First-principles data

a-SiO2 with an OH site density of 4.1 sites/nm², bis(cyclopentadienyl)ruthenium adsorbed on a full inhibitor layer of trimethoxy(propyl)silane (bound by Si(nPr)(OMe)3 + H* → SiC5H13O2* + CH4O; 2.8 per nm²), less one molecule per cell,, slab cell with a surface area of 1.45 nm² by HSE06-D3(BJ)//r2SCAN+rVV10 (remark: not checked against measurements; one patch of a glass that a learned potential made; the slab has a lower form) → E_ads of the molecule (negative = bound) -0.75 eV
β-Si3N4(0001) with 6.0 OH/nm² and 6.0 NH/nm², H2O adsorbed on a full inhibitor layer of (dimethylamino)trimethylsilane (bound by SiMe3(NMe2) + H* → SiC3H9* + C2H7N; 2.0 per nm²), slab cell with a surface area of 1.50 nm² by optB88-vdW//r2SCAN+rVV10 (remark: r2SCAN+rVV10 missed its lab check on layers' densities and losses; the slab has a lower form) → E_ads of the molecule (negative = bound) -0.39 eV
clean Ru(0001) surface, bis(2,4-dimethylpentadienyl)ruthenium adsorbed on a full inhibitor layer of aniline (bound by aniline → C6H6N* + ½ H2; 1.9 per nm²), less one molecule per cell,, slab cell with a surface area of 1.57 nm² by optB88-vdW//r2SCAN+rVV10 (remark: not checked against measurements) → E_ads of the molecule (negative = bound) -1.82 eV